[PBE+rVV10L] Cd5HgS3TeSe2 [Pm] (remark: doubtful: it includes the strain energy of another functional's geometry): alloy formation enthalpy from the Pm parent compounds Cd5HgS3Te3 and Cd5HgS3Se3 = 0.768 meV/atom